Computed values

Crystal & Space group & System & Functional & Remark & Result \\
\hline
Sr3ReH7 & P6_3/mmc, hexagonal & - & RPBE & - & hole effective mass (harmonic mean over directions) 2.268 m₀ \\
ordered Cd0.5Zn0.5SnO3 & R3, rhombohedral & - & PBE+D3(BJ) & - & hole effective mass (harmonic mean over directions) 2.525 m₀ \\
Li7NbO6 & R3, rhombohedral & +1% (0001) biaxial strain & DFT-PBEsol & - & hole effective mass (harmonic mean over directions) 1.198 m₀; energy difference ΔE with respect to the unstrained lattice 1.002 meV per atom; half-trace of the in-plane stress tensor (compression negative) 1.702 GPa \\
Ge2SbBiTe5 & P3m1, trigonal & - & DFT (LDA) & - & hole effective mass (harmonic mean over directions) 0.064 m₀ \\
Mg3PSb & Pmm2, orthorhombic & - & DFT-PBEsol & doubtful: the gap is so narrow that the bands may be inverted & hole effective mass (harmonic mean over directions) 0.381 m₀ \\
Al4PAsSb2 & Pm & on the lattice of Ga4PAsSb2 & DFT-PBE & - & hole effective mass (harmonic mean over directions) 0.330 m₀ \\
K3NaSe2O6 & P-3 & - & DFT-PBE & - & hole effective mass (harmonic mean over directions) 2.237 m₀ \\
elpasolite Cs2AgSbCl6 & - & +1% (110) biaxial strain & DFT-r2SCAN & - & hole effective mass (harmonic mean over directions) 0.407 m₀; energy difference ΔE with respect to the unstrained lattice 0.649 meV per atom; half-trace of the in-plane stress tensor (compression negative) 0.416 GPa \\
BaPbSn2O6 & P4/mmm & -3% uniaxial strain along [110] & DFT-r2SCAN & doubtful & hole effective mass (harmonic mean over directions) 1.422 m₀ \\
AlB3N4 & Pmm2, orthorhombic & - & rev-vdW-DF2 & doubtful & hole effective mass (harmonic mean over directions) 1.111 m₀ \\
Ga2AlSb3 & Imm2, orthorhombic & - & DFT (LDA) & doubtful: the gap is so narrow that the bands may be inverted & hole effective mass (harmonic mean over directions) 0.051 m₀ \\
α-quartz GeO2 & P3221 & +2% biaxial strain in the (10-10) plane & mBJ & doubtful & hole effective mass (harmonic mean over directions) 7.274 m₀ \\
ordered Zn2Ge0.5Si0.5O4 & P3m1, trigonal & - & DFT (LDA) & - & hole effective mass (harmonic mean over directions) 1.318 m₀ \\
HfZr2SiO8 & Pm, monoclinic & - & DFT-r2SCAN & - & hole effective mass (harmonic mean over directions) 2.131 m₀ \\
BaSrAs4O12 & P2/m & - & RPBE & - & hole effective mass (harmonic mean over directions) 2.474 m₀ \\
In2Al4P3As3 & Cm, monoclinic & - & DFT-r2SCAN & - & hole effective mass (harmonic mean over directions) 0.288 m₀ \\
ZnSiS3 & Cc, monoclinic & ε_[001] = +1.5%, uniaxial & DFT-PBE & doubtful & hole effective mass (harmonic mean over directions) 1.514 m₀ \\
SrPbSn2O6 & I-42m, tetragonal & - & DFT-PBEsol & - & hole effective mass (harmonic mean over directions) 1.348 m₀ \\
SnO2 & P6_222, hexagonal & - & DFT-PBE & doubtful & hole effective mass (harmonic mean over directions) 6.424 m₀ \\
GeSi7 & R3m & -0.75% biaxial strain in the (0001) plane & GFN1-xTB (tight binding) & - & hole effective mass (harmonic mean over directions) 0.289 m₀; energy difference ΔE with respect to the unstrained lattice 1.402 meV per atom; half-trace of the in-plane stress tensor (compression negative) -1.366 GPa \\
Zn3Bi2S2Cl8 & C2/m, monoclinic & - & PBE+D3(BJ) & - & hole effective mass (harmonic mean over directions) 1.553 m₀ \\
K2Hg3Ge2Te8 & C2, monoclinic & - & PBE+D3(BJ) & doubtful: the gap is so narrow that the bands may be inverted & hole effective mass (harmonic mean over directions) 0.817 m₀ \\
ordered Mg0.25Cd0.25Zn0.5O & P1, triclinic & - & DFT-PBEsol & - & hole effective mass (harmonic mean over directions) 0.510 m₀; energy relative to the Pm ordering -1.672 meV per atom \\
La2LuAlO6 & C2/m, monoclinic & - & DFT-PBEsol & - & hole effective mass (harmonic mean over directions) 1.357 m₀ \\